Simulation summary

2H-copper gallium oxide | GGA-PBEsol (remark: doubtful) | linear expansion coefficient α_∥c at 300 K 1.499 ×10⁻⁶ K⁻¹
wurtzite cadmium selenide (P6₃mc, #186) | GGA-PBEsol (remark: doubtful) | linear expansion coefficient α_∥c at 300 K 2.515 ×10⁻⁶ K⁻¹; vs observed: linear thermal expansion coefficient 2.8 10⁻⁶/K (hexagonal, single crystal, along c)
wurtzite zinc sulfide, at 10 GPa | GGA-PBEsol (remark: doubtful) | linear expansion coefficient α_∥c at 300 K 0.999 ×10⁻⁶ K⁻¹; vs observed: ZnS (wurtzite 2H, P63mc) at ambient pressure: linear thermal expansion coefficient 6.2 10⁻⁶/K (298 K, average coefficient)
Rb₂HgO₂ (I4/mmm, #139) | GGA-PBEsol (remark: doubtful) | linear expansion coefficient α_∥c at 300 K 7.436 ×10⁻⁶ K⁻¹
hcp magnesium (P6₃/mmc, #194), at 2 GPa | GGA-PBEsol (remark: doubtful) | linear expansion coefficient α_∥c at 300 K 21.57 ×10⁻⁶ K⁻¹; vs observed: Mg (P63/mmc) at ambient pressure: linear thermal expansion coefficient 26 10⁻⁶/K (along c, 293 K)